Calculated properties

We ran r²SCAN with HSE06's shift on a-HfSiON (30.8 at.% Hf, 7.7 at.% Si, 30.8 at.% O and 30.8 at.% N) (remark: a learned potential made the glass) and found that its computed Tauc band gap is 3.30 eV and its RI at 633 nm is 2.356.